First-principles data

PBEsol gives a Mg-for-Zn substitution in tetragonal La2CoZnBi (space group P4/mmm) (1/6 substitution) a lattice constant a of 5.167 Å, a lattice constant c of 4.705 Å, a mean distance from the doped site to its 2 nearest neighbours of 2.473 Å and a change in volume per atom of 0.585 %.

HSE06 gives an Al-for-Si substitution (next to 6 Pd and 3 Zr) in trigonal ZrPdSi (space group P31m) (1/9 substitution) a substitution energy of 0.57 eV.

rVV10 gives orthorhombic InGaS2Se (space group Cmc21) (remark: without LO-TO splitting) a highest zone-center phonon of 353 cm-1.

HSE06 predicts that a cubic Pd2ZnIn(110) slab (space group Fm-3m) (8.9-Å-thick slab) has a work function of 4.66 eV.